[La(H2O)9]³⁺(aq) + C2O4²⁻(aq) ⇌ [La(C2O4)(H2O)7]⁺(aq) + 2 H2O (ligand, in any protonation state: oxalate) was studied in ωB97M-V/C-PCM//B3LYP-D4 with no outer waters (remark: the same calculation in ωB97M-V/SMD missed its lab check), where its log10 of the binding constant at 25 °C equals 21.1.
gaseous C2F5Cl (name: chloropentafluoroethane) was studied in r²SCAN-D4//ωB97X-D3(BJ) (remark: this method's mean absolute error is over its lab check's limit), where its vertical ionization energy equals 12.37 eV.